* gaseous SnH3(OH)⁻, doublet, anion of: trihydrido(hydroxo)tin: ωB97X-D3(BJ) (remark: the ion is at best metastable) largest ∠H–Sn–O 160 °
* Al(CH₃)Br₂* dissociation to Al(CH₃)Br* + Br* on the Al₃Sc(111) surface exposing both Al and Sc: harmonic transition-state theory on RPBE//rev-vdW-DF2 log10 k_fwd (s⁻¹) at 200 °C 11.0, log10 k_fwd (s⁻¹) at 300 °C 11.2, log10 k_fwd (s⁻¹) at 400 °C 11.3, log10 of the reverse rate constant in s⁻¹ at 300 °C, per site at unit coverages 9.1, log10 of the reactive sticking coefficient at 300 °C 0.0
* surface reaction BH₃_ads → BH₂_ads + H_ads on single-crystal Mo(321): RPBE//rev-vdW-DF2 activation barrier relative to the adsorbed reactant 0.04 eV, transition-state energy referenced to the vapor-phase reactant -2.25 eV
* In on Se's site in free-standing monolayer 2H-WSe2: dielectric-dependent range-separated hybrid r2SCAN favoured charge state q for E_F in the middle of the gap 0.00 e, largest stable q (signed) 1 e, lower limit of the stable charge-state range -1 e
* gaseous HfCl(NH2), name: amidochlorohafnium: ωB97M-V//ωB97X-D3(BJ) (remark: the spin-orbit correction may lower a closed shell slightly too much) E(triplet) − E(singlet) 0.68 eV
* gas-phase ion-pair formation e⁻ + BEt2Cl → BEt2⁺ + Cl⁻ + e⁻: B2GP-PLYP-D3(BJ)//ωB97X-D3(BJ) (remark: not checked against measurements) thermodynamic threshold (T = 0 K) 7.62 eV
* clean vicinal Si(001)-2×1 with rebonded SB steps, reaction Si2H6(g) → Si2H5* + H* (dissociative adsorption) at two neighbouring rebonded atoms at a step's foot (bare Si and bare Si), 4.73 nm² cell: transition-state theory on rev-vdW-DF2//r2SCAN+rVV10 (remark: r2SCAN+rVV10 missed its lab check on barriers; the steps were kept buckled, though a level form with spins is lower in some methods) log10 of the rate in s⁻¹ per unoccupied site for gas-phase reactant at 1 Torr crossing the barrier at 400 °C 4.6, log10 of the rate in s⁻¹ per unoccupied site for gas-phase reactant at 1 Torr crossing the barrier at 600 °C 3.9, log10 of the rate in s⁻¹ per unoccupied site for gas-phase reactant at 1 Torr crossing the barrier at 800 °C 3.6, log10 of the rate in s⁻¹ per unoccupied site for gas-phase reactant at 1 Torr crossing the barrier at 1000 °C 3.3
* α-quartz silicon(IV) oxide, defect pair of a phosphorus-for-silicon substitution and a tin-for-silicon substitution, charge +1, C1 symmetry, atom: the defect's P, with 4 O as neighbours: HSE06 at r2SCAN's lattice Einstein frequency along the stiffest axis (all other atoms fixed) 787 cm⁻¹
* free-standing Hf₀.₅Zr₀.₅O₂ slab (parent phase: tetragonal P42/nmc, orientation: (110), cation layers: 2), indexed on a 3.6 × 3.6 × 5.2 Å cell, Hf and Zr in alternate planes, with 2 × (O replaced by 2 F) on each face per 26 Å² cell: r2SCAN on r2SCAN+rVV10 geometries (remark: not checked against measurements; the film left that phase as it relaxed, and what it became depends on the search) surface excess energy per unit area, averaged over the top and bottom surfaces and referenced to the crystal and free HF and H₂O at 0 K -1.645 J/m2, energy measured from bulk monoclinic (P21/c) and reservoirs of free HF and H₂O at 0 K -1231.9 meV per cation, absolute vacuum-level difference between the two surfaces 0.00 eV
* clean TiN(100), surface Ti atom (bonded to 5 N, and to N of the adsorbate; 0.1 Å below the adsorbate-free surface's top heavy atom) beside intact adsorbed imidazole, coverage 0.86 per nm²: r2SCAN+rVV10 min. Ti-N bond distance 2.09 angstrom, maximum Ti–N bond length 2.13 angstrom, surface–adsorbate Ti–N bond length 2.25 angstrom
* ZnF2(110), reaction Zn* + F* + HNMe2(g) → Zn(NMe2)* + HF(g) at a top Zn atom (originally bonded to 5 F), 1.65 nm² cell: ωB97M-V//r2SCAN+rVV10 (remark: not checked against measurements) reaction energy of the ligand uptake step 0.94 eV
* tin-doped ZrO₂, monoclinic P21/c polymorph, 37.5% cation-site doping, stress-free, one quasi-random Zr20Sn12O64 cell: r2SCAN+rVV10 (remark: the monoclinic phase is strongly distorted) Q_Bader(Sn), mean 2.60 e, Q_Bader(Zr), mean 2.69 e, Q_Bader(O), mean -1.33 e
* a-InGaO (In:Ga = 1:1), O atom (bonded to 2 In and 1 Ga at 1.88 to 2.15 Å), defect-free, quenched sample 2: HSE06 on r2SCAN geometries (remark: such values missed their lab check; a learned potential made the glass) nuclear quadrupole coupling constant C_Q of ¹⁷O 5.61 MHz
* InGaZnO₄ in the amorphous phase, nearest metal to an H on metal at an O vacancy holding one H (charge +1): LAK ΔSCF on r2SCAN geometries (remark: not checked against measurements; a learned potential made the glass; without the cell's charged background, about 0.2 eV higher per unit of positive charge; some sites aren't minima in HSE06; some sites include a lasting rearrangement of the glass) mean In 3d core-level binding-energy shift over 9 In sites (relative to the In mean in the defect-free film) 0.20 eV, minimum In 3d core-level binding-energy shift over 9 In sites (relative to the In mean in the defect-free film) -0.05 eV, In 3d BE shift vs. the defect-free film's In mean (highest of 9 sites occupied by In) 0.64 eV, In 3d core-level shift (CLS) from the mean In 3d binding energy of the defect-free film, averaged over the 4 sites with 4 O and 1 H nearest neighbours 0.35 eV, In 3d core-level shift (CLS) from the mean In 3d binding energy of the defect-free film, averaged over the 4 sites with 5 O and 1 H nearest neighbours 0.07 eV, mean Zn 2p core-level binding-energy shift over 17 Zn sites (relative to the Zn mean in the defect-free film) 0.34 eV
* In-Ga-Zn oxide (amorphous, 1:1:4 metal atomic ratio), O atom (bonded to 1 In and 2 Zn; 2.93 Å from the defect) at an O vacancy holding two H (charge 0; as two H on metals; the missing O was bonded to 1 Ga and 2 Zn; nearest metals Zn at 1.8 Å, Zn at 1.9 Å, Ga at 2.4 Å, Zn at 3.3 Å and Ga at 3.3 Å): r2SCAN meta-GGA (remark: not checked against measurements; a learned potential made the glass; with the core hole its sign may differ) initial-state O 1s core-level binding energy shift relative to the O average in the defect-free film -0.54 eV, initial-state ΔBE(O 1s) vs. the same atom without the defect 0.08 eV
* silicon–carbon bond cleavage by the F⁻ ion in water for SiC or SiCO modeled as the cluster Si(OH)₃-CH₂SiH₃, 1 further explicit water, etchant at 1 mol/L, associative path: ωB97M-V/SMD//B3LYP-D4 (remark: this method missed its lab check; with so few waters the separated reactants lie too high, so the etchant seems too reactive) relative electronic energy of the pre-reactive complex (separated reactants set to zero) -60.4 kJ mol⁻¹, electronic energy of TS1 (Si–F bond formation) relative to the isolated reactants -40.7 kJ mol⁻¹, electronic energy of the intermediate adduct with respect to the isolated reactants -51.5 kJ mol⁻¹, E_elec(TS2, Si–C breaking and H transfer) − E_elec(separated reactants) 51.5 kJ mol⁻¹, relative electronic energy of the product complex (separated reactants set to zero) -120.7 kJ mol⁻¹